Calculated properties

Within r²SCAN, Ge3ZrSn2O9 (Cmmm) is found to have an average volume per atom of 13.6 Å3/atom.
Co3Pd5Ni2 (P3m1) (at 2.5 gigapascals) was studied in GGA-PBE, where its unit-cell edge length a equals 2.674 Å, its c lattice constant equals 21.27 Å, its ρ equals 10.41 g cm⁻³, its mean nearest-neighbour distance equals 2.546 Å, its minimum first-shell coordination distance d_min of Pd equals 2.593 Å and its maximum first-shell Pd–neighbour separation r_max equals 2.839 Å.
HgCdSeTe (Amm2) was studied in GGA-PBEsol, where its unit-cell edge length a equals 5.578 Å, its unit-cell parameter b equals 5.688 Å, its c lattice constant equals 6.675 Å, its ρ equals 8.147 g cm⁻³ and its mean nearest-neighbour distance equals 2.745 Å.
Within LDA, CaSnO2 (P4mm) (remark: doubtful: it includes the strain energy of another functional's geometry) is found to have a formation energy per atom of -2.23 eV per atom.
BaSr2Pb3O9 (P-3m1) was studied in MACE-MPA-0 (machine-learned potential), where its formation energy per atom equals -1.79 eV per atom.
Within GGA-PBEsol, MgCdF4 (Cmmm) (-3% biaxial strain parallel to (010)) is found to have a maximum first-shell Mg–neighbour separation r_max of 2.028 Å and an out-of-plane strain normal to (010) of 1.323 %.
Y3In4AlN8 (C222) (uniaxial [100] strain of +3%) was studied in GGA-PBEsol, where its unit-cell edge length a equals 6.838 Å, its unit-cell parameter b equals 9.107 Å, its c lattice constant equals 6.659 Å, its ρ equals 6.927 g cm⁻³, its mean nearest-neighbour distance equals 2.227 Å and its minimum first-shell coordination distance d_min of Al equals 2.066 Å.
fcc Pt was studied in GGA-PBEsol, where its average DOS within approximately ±0.2 eV of the Fermi level equals 1.778 states/eV per atom, its mean magnitude of the group velocity on the Fermi surface equals 4.310 10⁵ m/s, its VRH shear modulus G equals 67.68 GPa, its Hill Young's modulus EH equals 188.4 GPa, its c12 equals 255.5 GPa and its c44 equals 80.26 GPa. Experimentally, Pt (Fm-3m) has a shear modulus of 61 GPa (fcc), a Young's modulus of 168 GPa (isotropic), a C12 of 250.7 GPa (single crystal, 300 K) and a C44 of 76.5 GPa (fcc).
Al2AsSb (F-43m) was studied in GGA-PBEsol, where its average volume per atom equals 26.0 Å3/atom.
Within GGA-PBE, TiTaNbC3 (P-3m1) (P-3m1 site ordering, fraction of unlike pairs = 0%) is found to have an average volume per atom of 10.9 Å3/atom.
ZrSiC2 (P3m1) (+1.6% biaxial strain parallel to (0001)) was studied in r²SCAN, where its out-of-plane strain normal to (0001) equals -0.796 %.
Sr2BiNbO6 (P4/mmm) was studied in GGA-PBE, where its average DOS within approximately ±0.2 eV of the Fermi level equals 0.139 states/eV per atom.
Sn2GeSiO8 (Pmmm) ((100)-plane biaxial strain: +2%, cell clamped out of plane) was studied in GGA-PBE, where its hole effective mass mh* harmonically averaged over directions equals 1.711 m_0, its strain-induced change in total energy equals 9.062 meV/atom and its mean in-plane normal stress in the tension-positive convention equals 6.742 GPa.
Within GGA-PBE, TmSm2Co2Al9 (Immm) is found to have a formation energy per atom of -0.46 eV per atom.
Within rev-vdW-DF2, MnPS3 (C2/m) (-0.8% biaxial strain parallel to (001)) is found to have a net magnetization of 0.00 μB/atom.
SiGe (P3m1) (-1% biaxial strain parallel to (10-10)) was studied in PBEsol0, where its computed bandgap equals 1.49 eV. As measured, Si0.5Ge0.5 (alloy, amorphous) has an optical gap of 1.43 eV (film, hydrogenated a-Si,Ge:H, about 50 at.% Ge, magnetron sputtered, Tauc plot).